Calculated properties

Task: estimate the HSE result for the Al$_{2}$Ga$_{3}$InN$_{6}$ (10$\bar{1}$0) surface in P31m (9.6 Å thick film).
Answer: calculated band gap 3.13 eV